Calculated properties

With rVV10, we obtain for magnesium manganese bromide (Mg2MnBr6) in P-31m (remark: doubtful) a hole mass (harmonic mean over directions) of 1.180 m_e.
Calculations on WO3 in R-3c with EV93 (remark: doubtful) yield a hole mass (harmonic mean over directions) of 4.122 m_e.